Within r2SCAN+rVV10, monoclinic Ti5NbC5 (C2/m, #12) is found to have a highest nuclear quadrupole resonance frequency of ⁹³Nb of 1.96 MHz.